Compound  Space group  Theory  Lattice constant a [Å]  Density [g/cm³]  Mean distance to the nearest neighbour [Å]
MoCo3  Pm-3m  r2SCAN  3.562  10.02  2.519